Computed values

formula, symmetry, case, theory, density of states within about 0.2 eV of the Fermi level [states/eV per atom], energy relative to the unstrained cell [meV/atom], "mean in-plane stress, positive in tension [GPa]"
Si5C2Ge3, I-4m2, +1% biaxial strain in the (001) plane, DFT (PBE), 0.108, 1.709, 1.744